DFT results

Calculations on monoclinic C₃Sn₃Si₂ (No. 8) with r²SCAN yield a mean distance from C to its 4 nearest neighbours of 2.164 Å.

With r²SCAN, we obtain for orthorhombic SnGeCSi₅ (No. 16) a mean distance from C to its 4 nearest neighbours of 2.027 Å.